First-principles data

According to r2SCAN, the (100) surface of Tb3MnB7 in Cmcm (ending in Tb3MnB7 over Tb3MnB7) has an isotropic part of the surface stress tensor (positive for tension) of 2.6 N/m.